Computed values

DFT-HSE06 gives the C-Sc pair (CSi–ScSi) in 4H-SiC (4H polytype, charge 0, spin 1/2, on the hexagonal site of Si and the quasi-cubic site of Si, about Cs symmetry, nucleus: C with 4 Si at 1.88 to 1.89 Å, 2.93 Å from the atom with the most spin) an isotropic ¹³C hyperfine coupling a of 13.2 MHz, an axial ¹³C hyperfine coupling b (A∥ = a + 2b) of 4.04 MHz, a net spin on the atom (in its Voronoi cell) of 0.036 electrons, a net s spin on the atom (in its PAW sphere) of 0.002 electrons and a net p spin on the atom (in its PAW sphere) of 0.020 electrons. DD-PBE0 on HSE06 geometries gives the Be-H pair (Be_C–Hᵢ) in cubic diamond (C) (charge 0, spin 1/2, about Cs symmetry, nucleus: C with 1 H at 1.10 Å, 3 C at 1.52 to 1.54 Å and 1 Be at 1.87 Å, 2.75 Å from the atom with the most spin) (remark: probably depends on the cell's size) an isotropic ¹³C hyperfine coupling a of 4.79 MHz, an axial ¹³C hyperfine coupling b (A∥ = a + 2b) of 5.79 MHz and a net spin on the atom (in its Voronoi cell) of 0.034 electrons.